Computed values

With r2SCAN+rVV10, we obtain for the (01-15) surface plane of CdAlSbS in R3m (remark: may be polar) a γ_surf of 0.79 J m⁻².

With r2SCAN meta-GGA, we obtain for ScCuSn in F-43m a bulk modulus of 94 GPa.